polar Pca2_1 Hf₀.₅Zr₀.₅O₂(111) slab between the (0001) faces of two ruthenium electrodes shorted together, 6 cation planes thick, ordered alloy, hcp Ru strained to fit the film, abrupt single-domain model, polarization counted from cubic fluorite, polarized from bottom to top, with one added O atom in the top electrode, one per 45 Å², neutral cell by r2SCAN+rVV10 (remark: not checked against measurements) => distance from the added O to the nearest Ru (after relaxation) 1.91 Å